Within r2SCAN+rVV10, monoclinic (P21/c) Hf0.5Zr0.5O2 with V on 12.5% of cation sites and N on 6.25% of anion sites (stress-free, one quasi-random Hf14Zr14V4O60N4 cell) is found to have an average Z*_Born(V) of 4.66 e, an average Z*_Born(Hf) of 5.27 e, an average Z*_Born(Zr) of 5.35 e, an average Z*_Born(O) of -2.63 e and an average Z*_Born(N) of -2.34 e.